Calculated properties

1. YScCuAg (space group P4mm): DFT-r2SCAN formation energy -0.28 eV atom⁻¹
2. MgZn2SeTe2 (space group I-4m2): DFT-HSE06 calculated bandgap energy 2.32 eV